Calculations on O–Si bond cleavage in SiO* to form O* and Si* on Ni-terminated δ-Ni₂Si(100) (axis convention b < a < c) with optB88-vdW//rev-vdW-DF2 (remark: not checked against measurements; the surface itself rearranges) yield an energy of reaction with all species adsorbed separately of 0.22 eV.
With HSE06-D3(BJ)//r2SCAN+rVV10, we obtain for the reaction [C4H11O3P]* + Ru(tmm)(CO)3 → [C4H11O3P]Ru(tmm)(CO)2* + CO (Ru(tmm)(CO)3 = tricarbonyl(trimethylenemethane)ruthenium) at a full inhibitor layer of butylphosphonic acid (bound by BuPO3H2 + OH* → PC4H10O3* + H2O; 3.3 per nm²) on amorphous HfO2 with 6.7 OH per nm² (1.19 nm² cell) (remark: not checked against measurements; one patch of a glass that a learned potential made) an apparent activation energy relative to the separated reactants of 1.75 eV, an Ea from the adsorbed state of 2.37 eV, a ΔE_rxn (separated reactants → adsorbed products) of 1.31 eV and a reaction energy between isolated reactants and isolated products of 1.44 eV.
Calculations on an O atom (neighbours In at 2.06 Å (which has 5 O), In at 2.09 Å (6 O), In at 2.10 Å (5 O)) in non-crystalline In–Ga–Zn oxide with [In]:[Ga]:[Zn] = 10:1:1 (defect-free, quenched sample 1) with DFT (r2SCAN) (remark: not checked against measurements; a learned potential made the glass) yield an O 1s XPS binding energy shift (initial-state approximation) referenced to the mean of all O sites in the defect-free film of -0.02 eV.
With HSE06 + transition-state theory with a kT/h prefactor, we obtain for near-interface O vacancy in SiO₂/Si(001) (0.0 Å into the Si from interface 1, total charge 0, reaction: Si-Si + HF → Si-F + H-Si) (remark: one path at one site in one model; an end point may not be fully relaxed; more than one step, with one saddle converged; the reactants have a lower arrangement; not checked against measurements) a log10 of the zero-point-energy-corrected forward reaction frequency in Hz (s⁻¹) at 125 °C of -4.7 and a log10 of the zero-point-energy-corrected forward reaction frequency in Hz (s⁻¹) at 400 °C of 2.7.
With harmonic transition-state theory on r2SCAN+rVV10//rev-vdW-DF2, we obtain for SiH₃CH₃* → CH₃* + SiH₃* on Mo(110) (remark: the same calculation in rev-vdW-DF2 missed its lab check on barriers; it probably has a faster way to split) a log10 of the rate constant of the forward reaction in s⁻¹ at 200 °C of 7.9, a log10 of the rate constant of the forward reaction in s⁻¹ at 300 °C of 8.9, a log10 of the rate constant of the forward reaction in s⁻¹ at 400 °C of 9.5, a log10 of the reverse rate constant in s⁻¹ at 300 °C, per site at unit coverages of 3.0 and a reactive sticking coefficient at 300 °C (log10) of 0.0.
With HSE06 on r2SCAN geometries, we obtain for an O atom (bonded to 1 In and 2 Zn; 3.76 Å from the defect) at an O vacancy (charge +2; the missing O was bonded to 2 In, 1 Ga and 1 Zn; nearest metals Zn at 2.0 Å, In at 2.4 Å, Ga at 2.6 Å, In at 2.8 Å and Zn at 3.2 Å) in amorphous InGaZnO₄ quenched at 3 K/ps (remark: such values missed their lab check; a learned potential made the glass) a ¹⁷O quadrupole coupling constant (C_Q) of 4.37 MHz.
Calculations on an O vacancy near the amorphous-Al₂O₃/bixbyite-In₂O₃(001) interface (2.4 Å into the bixbyite In2O3 from interface 1, at a site bonded to 4 In) with HISS (remark: one site in one model; shallow levels aren't counted) yield a most stable charge state for EF at the bixbyite In₂O₃ VBM of 2 e and a thermodynamically stable charge state q at EF = Ec of bixbyite In₂O₃ of 0.00 e.
With HSE06-D3(BJ)//r2SCAN+rVV10, we obtain for the etch step (*O)2SiF2 + H(g) → (*O)SiHF2 + *O• (H• breaking the Si-O back bond, from the Si side) on amorphous SiO2 with 4.1 F per nm² (at a site with one Si that starts bonded to F at 1.56, F at 1.58, O at 1.60 and O at 1.61 Å, whose 1.60 Å bond breaks, 1.45 nm² cell) (remark: one edge is a state of the slab's back; one patch of a glass that a learned potential made; one site of one small amorphous model; the surface is metastable, as it has a lower form) a calculated E_gap (thin slab, incl. surface states, before reaction) of 7.63 eV, a highest occupied level of the slab relative to the vacuum level before reaction of -9.82 eV, a slab LUMO energy vs. vacuum before the reaction step of -2.19 eV, a calculated thin-slab energy gap at the reaction saddle point, taking surface states into account of 1.22 eV and a calculated post-reaction thin-slab bandgap (products adsorbed, surface states included) of 3.51 eV.
Calculations on the reaction [Co(H₂O)₆]²⁺ + SO₄²⁻ ⇌ [Co(SO₄)(H₂O)₅] + H₂O in aqueous solution (ligand, in any protonation state: sulfate) with ωB97M-V/SMD//B3LYP-D4 with 12 explicit outer waters (remark: this method missed its lab check; the method's mean absolute error on like measurements is 1.8 log units) yield a log10 K_assoc at T = 25 °C of 4.7 and a ΔrG° at 25 °C of -27.0 kJ mol⁻¹.
Calculations on the gas-phase dissociative electron attachment e⁻ + SeF4 → SeF3 + F⁻ with ωB97M-V//ωB97X-D3(BJ) (remark: not checked against measurements) yield a thermodynamic threshold (T = 0 K) of 0.52 eV.
Calculations on H₂O* + Cl* → HCl* + OH* on Si-terminated Mo₃Si(110) with harmonic transition-state theory on RPBE//rev-vdW-DF2 yield a log10 of the forward rate constant in site⁻¹ s⁻¹ at 200 °C and unit coverages of 8.3, a log10 of the forward rate constant in site⁻¹ s⁻¹ at 300 °C and unit coverages of 9.2, a log10 of the forward rate constant in site⁻¹ s⁻¹ at 400 °C and unit coverages of 9.9 and a log10 of the reverse rate constant in s⁻¹ at 300 °C, per site at unit coverages of 11.2.
Calculations on a ferroelectric Pca2_1 Hf₀.₅Zr₀.₅O₂(001) film sandwiched between Ir(110) electrodes under short-circuit conditions (8 cation planes thick, ordered alloy, fcc Ir strained to fit the film, abrupt single-domain model, polarization counted from cubic fluorite, polarized from bottom to top, with one O vacancy in the outermost layer at the top interface, one per 79 Å², neutral cell, planes counted from the interface that the polarization points away from) with r2SCAN+rVV10 (remark: not checked against measurements) yield a defect-induced band-edge shift in cation plane 1 (referenced to EF) of -0.01 eV, a defect-induced band-edge shift in cation plane 2 (referenced to EF) of -0.01 eV, a defect-induced band-edge shift in cation plane 3 (referenced to EF) of -0.02 eV, a defect-induced band-edge shift in cation plane 4 (referenced to EF) of -0.04 eV, a defect-induced band-edge shift in cation plane 5 (referenced to EF) of -0.05 eV and a defect-induced band-edge shift in cation plane 6 (referenced to EF) of -0.06 eV.
With DFT (PBEsol), we obtain for the Σ = 3 [11̄0] (111̄)//(1̄1̄5) asymmetrical tilt boundary in NaCl-type TiN (remark: not checked against measurements; a lower structure may exist) a W_sep of 2.72 J/m2.
Calculations on the gas-phase dissociative electron attachment e⁻ + AsS → As⁻ + S with CCSD(T)//ωB97X-D3(BJ) (remark: not checked against measurements) yield a thermodynamic threshold (T = 0 K) of 3.11 eV.
With r2SCAN + one-dimensional multiphonon theory with HSE06 coupling, we obtain for Os at an interstitial site (Osᵢ) in diamond cubic Si (net spin 1 μB at charge +1 and 2 μB at charge 0) (remark: from an extrapolated curve; other routes probably dominate; such values missed their lab check badly, and real capture can be far faster) a direct nonradiative multiphonon hole capture cross section at T = 300 K, initial charge state 0 of 3.1e-20 cm².
With r2SCAN-D4//ωB97X-D3(BJ), we obtain for the gas-phase dissociation Sc(SiH3)Cl2 → Sc(SiH3)Cl + Cl (remark: not checked against measurements) a bond cleavage energy at 0 K of 5.36 eV.
Calculations on gaseous V(OH)3 (name: trihydroxovanadium) with ωB97X-D3(BJ) yield a ZPE of 1.039 eV, a minimum harmonic frequency ω_min of 110 1/cm and a max. harmonic vib. freq. of 3962 1/cm.
With ωB97X-D3(BJ), we obtain for gaseous PtBr3⁻ (singlet, anion of: platinum tribromide) a ZPE of 0.061 eV.
With PBE0-D3(BJ)//ωB97X-D3(BJ), we obtain for the gas-phase ion-pair formation e⁻ + Te(OH)(OMe) → Te(OMe)⁺ + OH⁻ + e⁻ (remark: not checked against measurements) a thermodynamic threshold (T = 0 K) of 9.48 eV.
With DFT (r2SCAN), we obtain for Co at the Σ7 (321)[-111] symmetric tilt grain boundary in fcc Cu (one solute atom per 0.96 nm²) (remark: only its sign was checked against measurements) a Rice-Wang change in work of separation per solute atom, solute at its most stable site on either fracture surface (negative if embrittling) of 0.00 eV and a solute-induced change in work of separation, with the solute at its most stable site on either fracture surface of 0.00 J/m2.
With DFT (LDA), we obtain for silicon-doped wurtzite AlN (6.25% of the cation sites) with 2.08% compensating cation vacancies ((0001) film at -2% biaxial strain, one quasi-random Al44Si3N48 cell) (remark: the same calculation in HSE06 missed its lab check) a calculated energy band gap (counting any defect levels) of 2.95 eV.
Calculations on Al-site Mn (MnAl) in cubic AlAs with hybrid DFT (HSE06) (remark: less sure for a partly filled d or f shell; a charge may not be stable; this method missed its lab check) yield an E(+1/0) - E_VBM of 0.04 eV and an E_CBM - E(+1/0) of 2.05 eV.
With PBE0-D3(BJ) on r2SCAN+rVV10 geometries, we obtain for the reaction Si-O + H2O → Si-OH + H-O of one molecule with one Si-O bond in amorphous Zn2SiO4 (at one 1.62 Å bond picked for a low transition state, with the attacked Si bonded to 4 O, and the leaving O to 1 Si and 2 Zn at angles of 95° and 142° to the bond) (remark: not checked against measurements; a learned potential made the glass; other bonds change too; the search is unsure in glasses with a metal; includes a lasting rearrangement of the glass) a reactant complex energy with respect to the isolated molecule and the empty glass of -0.92 eV.
With a collision-limit estimate on PBE0-D3(BJ), we obtain for the gas-phase reaction B(iPr)3 → B(iPr)2 + iPr (remark: not checked against measurements) a log₁₀ of the upper-bound high-pressure-limit rate coefficient in s⁻¹ at 200 °C of -20.7, a log₁₀ of the upper-bound high-pressure-limit rate coefficient in s⁻¹ at 300 °C of -13.4 and a log₁₀ of the upper-bound high-pressure-limit rate coefficient in s⁻¹ at 400 °C of -8.3.
With hybrid DFT (HSE06), we obtain for interstitial O in a non-crystalline In-Ga-Zn mixed oxide (In:Ga:Zn = 3:1:2 by moles of metal) (at a site where it rests at charge 0 as a peroxide ion, with O bonded to In at 2.12 Å, In at 2.20 Å, and O bonded to Zn at 2.03 Å, In at 2.19 Å, In at 2.27 Å) (remark: a learned potential made the glass; not checked against measurements, and a related check on crystals missed; a single hole may be bound too weakly; one site in one model) an effective correlation energy U_eff of -0.16 eV.
Calculations on AlAu [#11] (0.2 at.% excess Al, cell with β = 92°) with RPBE + dilute-defect thermodynamics (remark: the same calculation in r2SCAN missed its lab check on diffusion in compounds) yield an effective activation energy at 300 °C of diffusion by the Al vacancy, formation plus migration (across (100)) of 1.83 eV and an effective activation energy at 300 °C of diffusion by the Au interstitial, formation plus migration (across (100)) of 2.84 eV.
With B2GP-PLYP-D3(BJ)//ωB97X-D3(BJ), we obtain for the formation of the AlH₂⁺/SH⁻ ion pair in electron collisions with free AlH₂(SH) molecules (remark: not checked against measurements) a thermodynamic threshold (T = 0 K) of 8.95 eV.
Calculations on gaseous TaCl4(OCH2CF3)⁻ (doublet, anion of: tetrachloro(2,2,2-trifluoroethoxo)tantalum) with ωB97X-D3(BJ) yield a q_Hirshfeld(Ta) of 0.48 e, a lowest Cl Hirshfeld atomic charge of -0.34 e, a most positive chlorine Hirshfeld atomic charge of -0.27 e, a Hirshfeld charge on the 2,2,2-trifluoroethoxo ligand of -0.27 e, a Hirshfeld Nα − Nβ for the Ta atom of 0.78 and a lowest integrated spin density on a single Cl atom (Hirshfeld partitioning) of 0.04.
Calculations on the gas-phase dissociation Mo(NtBu)Me⁺ → Mo(NtBu)⁺ + CH3 with ωB97M-V//ωB97X-D3(BJ) (remark: not checked against measurements) yield a ΔE_diss(0 K) of 2.46 eV.
Calculations on gaseous BBr3(OMe2) (name: tribromo(dimethyl ether)boron) with binary-encounter-Bethe (BEB) theory on Hartree-Fock orbitals with an ωB97M-V threshold (remark: not checked against measurements) yield a total electron ionization cross section at 10 eV of 0.0952 Å², a total electron ionization cross section at 12 eV of 1.20 Å², a total electron ionization cross section at 15 eV of 3.98 Å², a total electron ionization cross section at 20 eV of 8.61 Å², a total electron ionization cross section at 30 eV of 14.9 Å² and a total electron ionization cross section at 50 eV of 19.7 Å².
Calculations on the cobalt–rhenium neutral-atom pair in isolation (lowest electronic state found, relative to the separate atoms) with scalar-relativistic r2SCAN (remark: not checked against measurements; r2SCAN's free Co atom has a configuration that isn't the lowest in CCSD(T); lacks spin-orbit coupling, which matters here) yield a pair potential V(r) at r = 1 Å of 131.9 eV, a pair potential V(r) at r = 1.1 Å of 77.40 eV, a pair potential V(r) at r = 1.2 Å of 44.78 eV, a pair potential V(r) at r = 1.3 Å of 25.30 eV, a pair potential V(r) at r = 1.4 Å of 13.88 eV and a pair potential V(r) at r = 1.5 Å of 7.234 eV.
With RPBE//rev-vdW-DF2, we obtain for the reaction IrCl(CO)3* + SiCl3* → Ir(CO)3* + SiCl4* on Si-terminated IrSi(011) (axes b < a < c) (remark: this method puts whole depositions too far uphill) an energy of reaction with all species adsorbed separately of 0.54 eV.